Simulation summary

formula; case; method; remark; result
Ru-site W at the commensurate RuAl(110)/TaN(0001) heterointerface, with TaN in the WC structure type and Ta-terminated; on the highest-compression Ru site, 1 solute per 1.51 nm², 6:10 surface-cell ratio, 24.7° in-plane rotation, TaN under 1.6% and -0.5% strain; r2SCAN meta-GGA; "not checked against measurements; an idealized interface, with no sites tried inside the TaN"; segregation energy relative to a substitutional site in bulk RuAl (negative = favorable segregation) 0.41 eV
Al substituting for Ru at the Σ5 (310)[001] symmetric tilt grain boundary in CsCl-type RuAl; one antisite atom per 0.84 nm²; DFT (PBEsol); not checked against measurements; segregation energy at the most stable site, relative to a substitutional site in bulk RuAl (negative = favorable segregation) -1.07 eV